Computed values

The (Mg_Si–O_C) defect complex in 4H-carborundum (4H polytype, charge state -1, point group Cs) was studied in RPBE at r2SCAN's lattice, where its average distance between the defect O atom and 2 neighboring Si atoms equals 1.777 Å.